Sr2PbS3 (space group Immm) / optB88-vdW (remark: doubtful: it includes the strain energy of another functional's geometry) / formation energy: -1.9 eV per atom
Cd3Hg2S3Te2 (space group I-4m2), +2.4% uniaxial strain along [001] / r2SCAN meta-GGA / volume: 29 Å³ per atom